DFT results

formula  system  method  length of the new Si-Si bond in the product [Å]  equilibrium length of the product's newly created C-Si bond [Å]
otherwise Cl-covered Si(001)-2×1  reaction SiH3CH3(g) → SiH3* + CH3* (dissociative adsorption) at the two atoms of one dimer (bare Si and bare Si), 2.36 nm² cell  r2SCAN+rVV10  2.35  1.88